HSE06 (partly with r2SCAN force constants) + T-matrix and Boltzmann transport gives Cu on B's site in cubic BAs (F-43m) (charge -2, no free-carrier scattering, 1e20 defects/cm³) (remark: the same calculation in r2SCAN missed its lab check on dopants that give free carriers) a mean phonon-defect scattering rate at 1.5 THz (mass perturbation only) of 0.12 ns⁻¹, a mean phonon-defect scattering rate at 2 THz (mass perturbation only) of 0.43 ns⁻¹, a mean phonon-defect scattering rate at 3 THz (mass perturbation only) of 3.4 ns⁻¹, a mean phonon-defect scattering rate at 4 THz (mass perturbation only) of 25 ns⁻¹, a mean phonon-defect scattering rate at 6 THz (mass perturbation only) of 21 ns⁻¹ and a mean phonon-defect scattering rate at 8 THz (mass perturbation only) of 10 ns⁻¹.

HSE06 (partly with r2SCAN force constants) + T-matrix and Boltzmann transport gives an As substitutional on Ga in indium gallium zinc oxide (R3m) (ordered cell, neutral defect density 1e20 cm⁻³) (remark: the same calculation in r2SCAN missed its lab check; the real, disordered material conducts heat much less well) a mean phonon-defect scattering rate at 0.5 THz (mass perturbation only) of 3e-05 ns⁻¹, a mean phonon-defect scattering rate at 1 THz (mass perturbation only) of 0.00047 ns⁻¹, a mean phonon-defect scattering rate at 1.5 THz (mass perturbation only) of 0.0025 ns⁻¹, a mean phonon-defect scattering rate at 2 THz (mass perturbation only) of 0.0077 ns⁻¹, a mean phonon-defect scattering rate at 3 THz (mass perturbation only) of 0.013 ns⁻¹ and a mean phonon-defect scattering rate at 4 THz (mass perturbation only) of 0.13 ns⁻¹.